{"formula": "monoclinic O2Zr", "case": "F-for-O substitution (F_O), O site with CN = 3, q = +1, defect conc. 1E20/cm3, excl. free-carrier scattering", "xc": "HSE06 (partly with r2SCAN force constants) + T-matrix and Boltzmann transport", "remark": "the same calculation in r2SCAN missed its lab check on dopants that give free carriers; the defect's scattering is probably a little low; the host's anharmonic force constants fit less well than usual", "mean phonon-defect scattering rate from the force-constant change alone (1.5 THz) [ns⁻¹]": 0.19, "mean phonon-defect scattering rate from the force-constant change alone (2 THz) [ns⁻¹]": 0.60, "mean phonon-defect scattering rate from the force-constant change alone (3 THz) [ns⁻¹]": 4.2, "mean phonon-defect scattering rate from the force-constant change alone (4 THz) [ns⁻¹]": 19}
{"formula": "2H-Se2W", "sg": "P63/mmc, No. 194", "case": "Ta-H pair (Ta_W–H_i), 2H polytype, at the measured lattice, charge 0, C2v symmetry, local vibrational mode: the 2nd highest of 3", "xc": "r2SCAN", "isotope shift of the harmonic wavenumber (D in place of the defect's H) [cm-1]": -398.4, "harmonic H/D wavenumber ratio (D in place of the defect's H)": 1.412}
{"formula": "gallium nitride (GaN)", "case": "Be-P pair (Be_Ga–P_N), charge +1, atom: P with 1 N at 1.89 Å, 1 Be at 2.14 Å and 3 Ga at 2.24 to 2.49 Å, part of the defect", "xc": "r2SCAN", "Bader charge of P (ground state) [e]": -0.35}
{"formula": "gas-phase addition reaction Rh[MeC(NMe)2](CO) + CH4 → RhH[MeC(NMe)2](CH3)(CO)", "case": "Me-amd: N,N'-dimethylacetamidinate", "xc": "PBE0-D3(BJ)//ωB97X-D3(BJ)", "remark": "the same calculation in ωB97M-V missed its lab check on transition metals' reaction enthalpies", "reaction enthalpy at 298 K [kJ/mol]": -23.1}
{"formula": "gas-phase ligand exchange Rh(C2H4)2(acac) + GeH4 → RhH(C2H4)2 + GeH3OC(CH3)(CHC(CH3)(O))", "case": "acac: acetylacetonate", "xc": "ωB97M-V//ωB97X-D3(BJ)", "remark": "not checked against measurements", "reaction enthalpy at 298 K [kJ/mol]": 150.1, "Gibbs energy of reaction at 100 °C and 1 bar [kJ/mol]": 126.0, "Gibbs energy of reaction at 200 °C and 1 bar [kJ/mol]": 119.3, "Gibbs energy of reaction at 300 °C and 1 bar [kJ/mol]": 112.6, "Gibbs energy of reaction at 400 °C and 1 bar [kJ/mol]": 105.7}
{"formula": "H interstitial near the Si2N2O–Si(001) interface", "case": "0.5 Å within the Si at interface 1, 1 Si bonding partners in the +1 state and 1 Si in the -1 state, E_F = VBM(Si), H2 molecule as reference", "xc": "HSE06", "remark": "one site in one model; includes a wider rearrangement of the stack; not checked against measurements", "formation energy (charge +1) [eV]": -0.10}
{"formula": "baddeleyite-type HfO2", "case": "S-Ti pair (S_O–Ti_Hf), charge +1, spin 1/2, on the O site with 3 Hf at a mean 2.08 Å, about C1 symmetry, nucleus: Ti with 6 O at 1.87 to 2.45 Å and 1 S at 2.32 Å, part of the defect, 2.32 Å from the atom with the most spin", "xc": "HSE06", "remark": "transition-metal guests' couplings missed their lab check; this charge is never the stable one", "isotropic ⁴⁷Ti hyperfine coupling a [MHz]": 0.70, "axial ⁴⁷Ti hyperfine coupling b (A∥ = a + 2b) [MHz]": -0.65}
{"formula": "heavily doped GaSb (F-43m) with 1.56% substitution of Ga by Si ([Si] = 2.7×10²⁰ cm⁻³)", "case": "neutral dopants in a periodic supercell, lattice constants fixed at the undoped r2SCAN+rVV10 values, without SOC", "xc": "r2SCAN", "remark": "not checked against measurements", "Fermi level above the conduction band edge (undoped host with as many electrons in rigid bands) [eV]": 0.424, "density of states at the Fermi level (undoped host with as many electrons in rigid bands) [per eV per cm³]": 1.9e+21}
{"formula": "hexagonal vanadium silicide (VSi2)", "sg": "P6222, No. 180", "case": "isolated 1.48 nm thick (0001) slab, 7-atomic-layer-thick film", "xc": "r2SCAN", "remark": "magnetic here, unlike the bulk, perhaps spuriously", "density of states at the Fermi level [states/(eV atom)]": 0.425}
{"formula": "cubic Ru", "sg": "Fm-3m, No. 225", "case": "hydrostatic tensile loading", "xc": "PBEsol", "remark": "past the first instability in r2SCAN", "hydrostatic tensile stress (at 16% mean linear strain) [GPa]": 49.8, "hydrostatic tensile stress (at 18% mean linear strain) [GPa]": 48.6}
{"formula": "a-In-Ga-O (cation ratio In:Ga = 2:1)", "case": "In atom (bonded to 6 O at 2.12 to 2.48 Å), pristine, quenched model 5", "xc": "HSE06 on r2SCAN geometries", "remark": "such values missed their lab check, which had only other elements; a learned potential made the glass", "quadrupole coupling C_Q of ¹¹⁵In [MHz]": 272}
{"formula": "zinc-blende GaAs", "sg": "F-43m", "case": "B on Ga's site next to Zn on Ga's site, charge -1, atom: As with 1 B at 2.15 Å, 1 Zn at 2.47 Å and 2 Ga at 2.47 Å, 2.1 Å from the defect", "xc": "r2SCAN ΔSCF", "remark": "such values missed their lab check; one k-point can split like atoms by about 0.3 eV", "core-level As 3d binding-energy shift (relative to the perfect crystal) [eV]": -0.30, "initial-state part of the As 3d shift (relative to the perfect crystal) [eV]": -0.32, "final-state (screening) part of the As 3d shift (relative to the perfect crystal) [eV]": 0.02}
{"formula": "β-Si3N4(10-10) (NH2: 4.5 nm⁻², NH: 4.5 nm⁻²)", "case": "etch step (*N)3Si(NH2) + HCl(g) → (*N)3SiCl + NH3(g) (HCl replacing NH2), simulation box with 1.32 nm² in-plane area", "xc": "transition-state theory on rev-vdW-DF2//r2SCAN+rVV10", "remark": "r2SCAN+rVV10 missed its lab check on barriers; a higher saddle may lie on the way; a lower path may exist; the saddle covers only a later part of the step", "log10 of the rate of crossing the barrier in s⁻¹ (from the gas at 1 Torr, per free site, 600 °C)": 2.1}
{"formula": "aqueous oxidation of the Si-Sb bond of SiH2(OH)-SbH2 (a cluster model of antimony-doped silicon) by H2SO5", "case": "extra explicit H2O: 3, etchant: 1 M and preassociated, oxidation: single-step", "xc": "ωB97M-V/C-PCM//B3LYP-D4", "remark": "this method missed its lab check", "Gibbs energy of the reactant complex relative to the separated reactants (25 °C) [kJ/mol]": 26.9, "Gibbs energy of the transition state relative to the separated reactants (Si-O forms, Sb-O forms, Si-Sb breaks, O-O breaks and 2 H transfers, 25 °C) [kJ/mol]": 63.4, "Gibbs energy of the product complex relative to the separated reactants (25 °C) [kJ/mol]": -437.7}
{"formula": "clean Pd(111)", "case": "ordered monolayer of the phosphonic acid C18H39O3P (R-PO(OH)2 → RPO3H* + ½ H2, R = octadecyl), surface density 4.36 molecules per nm², 2 in each cell", "xc": "r2SCAN+rVV10 on rev-vdW-DF2 geometries", "remark": "not checked against measurements; r2SCAN+rVV10's magnetism here may be an artefact; without spin, though the layer may be magnetic", "reaction energy per molecule (from the uncoated surface and the gas, negative if favourable) [eV]": -2.69}
{"formula": "gas-phase dissociative ionization e⁻ + Zr(NCO)(NMe2)3 → Zr(NMe2)3 + NCO⁺ + 2 e⁻", "xc": "PBE0-D3(BJ)//ωB97X-D3(BJ)", "remark": "not checked against measurements", "thermochemical threshold energy at 0 K [eV]": 17.10}
{"formula": "C", "sg": "Fd-3m", "case": "Ge on C's site next to O on C's site, charge +1, spin 1/2, about Cs symmetry, nucleus: Ge with 1 O at 1.77 Å and 3 C at 1.77 to 1.78 Å, part of the defect, 2.73 Å from the atom with the most spin", "xc": "HSE06", "remark": "the isotropic part lacks core polarization", "isotropic ⁷³Ge hyperfine coupling a [MHz]": 1.16, "axial ⁷³Ge hyperfine coupling b (A∥ = a + 2b) [MHz]": -0.29}
{"formula": "the reaction AlCl3* → AlCl2* + Cl* on Al/Ir-terminated IrAl(110) precovered with 3.9 Al per nm²", "case": "1.02 nm² cell", "xc": "harmonic transition-state theory on RPBE//rev-vdW-DF2", "remark": "may be too fast, as any rise to the separated fragments isn't counted", "log10 of the reaction probability per collision from the gas (300 °C)": 0.0}
{"formula": "second intermediate state on the reaction path for Hf–O bond rupture by H3PO4 in water-solvated Hf(OH)F2-OHf(OH)3 (cluster model for HfO2)", "case": "3 further explicit waters, etchant at 1 mol/L, a path on which the metal first binds the new group; at this point: with the bond whole and a new group other than water on the metal", "xc": "B3LYP-D4/C-PCM", "Hf-O distance (bond to the leaving group) [Å]": 2.311}
{"formula": "intermediate 1 for Si-N scission in Si(NH2)2(OH)-NHSiH3 (Si3N4 cluster model) by aqueous HF2⁻", "case": "no further explicit waters, etchant at 1 mol/L, associative path; at this point: adduct", "xc": "ωB97M-V/SMD//B3LYP-D4", "Si-N Wiberg bond order (bond to the leaving group)": 0.72, "intrinsic atomic orbital charge on the central Si [e]": 1.80, "intrinsic atomic orbital charge on the leaving N [e]": -1.19, "Si-F Wiberg bond order (new bond)": 0.46}
{"formula": "In in place of one Si atom in the top plane of the Co/Si-terminated CoSi2(110) surface", "xc": "RPBE on rescaled rev-vdW-DF2 geometries", "remark": "the same calculation in rev-vdW-DF2 missed its lab check on pure metals", "substitution energy (In taken from gaseous InH3 minus 3/2 H2, Si returned to solid Si) [eV]": -1.42, "segregation energy (from the like site 3.8 Å deep, negative if this site is favored) [eV]": -1.67}
{"formula": "hydroxylated α-cristobalite SiO2(101) (single silanols, 4.9 OH/nm²)", "case": "band of the antisymmetric C-H stretch of CH3 bonded to O (6 modes per cell) at the reacting site after the step O-H* + Si(nPr)(OMe)3 → O-Si(OMe)3* + C3H8, computational cell 1.6 nm² in area", "xc": "PBEsol", "remark": "not checked against measurements; the product may have lower forms", "infrared intensity (per cell, field normal to the surface) [km/mol]": 21}
{"formula": "reaction AlH(Cp)* → Al(Cp)* + H* on Al/Ru-terminated RuAl(110)", "xc": "harmonic transition-state theory on optB88-vdW//rev-vdW-DF2", "remark": "the same calculation in rev-vdW-DF2 missed its lab check on barriers; an adsorbate's ring lies on the surface, and has nearly left its metal", "log10 of the forward rate constant in s⁻¹ (200 °C)": 11.9, "log10 of the forward rate constant in s⁻¹ (300 °C)": 12.1, "log10 of the forward rate constant in s⁻¹ (400 °C)": 12.3}
{"formula": "fluorinated m-ZrO2(-111) with 18.0 F/nm²", "case": "reaction Zr* + 4 F* + 4 CH3COOH(g) → Zr vacancy + Zr(CH3COO)4(g) + 4 HF(g) at a top Zr atom (originally bonded to 6 F; already out on the surface, 6.4 Å from its lattice site), rebuilt surface, 1.33 nm² simulation cell", "xc": "rev-vdW-DF2//r2SCAN+rVV10", "remark": "r2SCAN+rVV10 missed its lab check on which materials etch; the surface has many rebuilt forms, and lower ones may exist; the surface is metastable, as it has a lower form", "overall reaction energy per atom removed [eV]": 2.67}